Simulation summary

compound; symmetry; functional; remark; result
Rb2Te2O7; Pbam, orthorhombic; r2SCAN shifted to the HSE06 gap; -; "refractive index extrapolated to infinite wavelength 1.83; ε_∞ 3.35; optical constant n at 589 nm 1.87; birefringence Δn at long wavelengths 0.023; birefringence at a wavelength of 589 nm 0.024; V-number 23"
Ti6Si2B; P-62m, hexagonal; r2SCAN meta-GGA; metallic, and in good metals electrons carry most of the heat; "κ_el at 300 K from the Wiedemann–Franz relation 26 W m-1 K-1; bulk-to-shear modulus ratio 1.41; longitudinal sound velocity 8.27 km/s; speed of sound (transverse waves) 5.00 km/s; Debye-averaged speed of sound 5.52 km/s; θ_Debye 673 K; minimum lattice thermal conductivity κ_min 1.7 W m-1 K-1"
Ir3Si2; P-3m1, trigonal; r2SCAN meta-GGA; -; "C11 445 GPa; C12 198 GPa; C13 211 GPa; C33 296 GPa; C44 150 GPa; C14 -38.0 GPa"
Sr6PdAu5; Cmmm; r2SCAN meta-GGA; -; ΔH_f -0.73 eV/atom
Sr2Pt3CuAl4; P-4m2, tetragonal; r2SCAN meta-GGA; metallic, and in good metals electrons carry most of the heat; "longitudinal sound velocity 4.05 km/s; speed of sound (transverse waves) 1.72 km/s; Debye-averaged speed of sound 1.94 km/s; θ_Debye 215 K; minimum lattice thermal conductivity κ_min 0.57 W m-1 K-1"
SnGe4O9; C2; r2SCAN + spin-orbit coupling; -; "spin splitting of the valence band 5 meV; conduction-band spin splitting 49 meV"
BaFeF5; P2_1/c, monoclinic; r2SCAN+U; -; "Ba 5p PDOS per atom integrated over occupied states 6.0; occupied Ba 5p band centre relative to the VBM -8.98 eV; Fe 3d PDOS per atom integrated over occupied states 5.5; occupied Fe 3d band centre relative to the VBM -5.02 eV; F 2p PDOS per atom integrated over occupied states 5.7; occupied F 2p band centre relative to the VBM -2.05 eV"
BaHI3O9; P2_1/c, monoclinic; r2SCAN shifted to the HSE06 gap; -; "refractive index extrapolated to infinite wavelength 1.96; ε_∞ 3.86; optical constant n at 589 nm 2.02; birefringence Δn at long wavelengths 0.052; birefringence at a wavelength of 589 nm 0.061; V-number 26"
C4H3ClO4; P2_1/c, monoclinic; r2SCAN+rVV10 shifted to the HSE06 gap; -; "refractive index extrapolated to infinite wavelength 1.67; ε_∞ 2.78; optical constant n at 589 nm 1.70; birefringence Δn at long wavelengths 0.063; birefringence at a wavelength of 589 nm 0.079; V-number 27"
Ca2Mg3Zn; P6_3/mmc, hexagonal; r2SCAN meta-GGA; -; "orbital-resolved DOS at E_F for Ca 3d (eV⁻¹ per Ca atom) 0.66; orbital-resolved DOS at E_F for Zn 3d (eV⁻¹ per Zn atom) 0.004"
antifluorite dirubidium selenide; Fm-3m, cubic; r2SCAN+rVV10; -; "bandgap pressure coefficient α_P 104 meV/GPa; computed change in band gap per unit volumetric strain -1.71 eV; computed hydrostatic deformation potential of the lowest direct gap (dE/d ln V) -2.94 eV; bulk modulus B 16.4 GPa"
TiPt5Zn2; I4/mmm, tetragonal; r2SCAN meta-GGA; -; atomic volume 14.7 Å³ per atom